Computed values

HfCuSi2 (P4/nmm), (112) surface by r2SCAN+rVV10 => workfunction 4.5 eV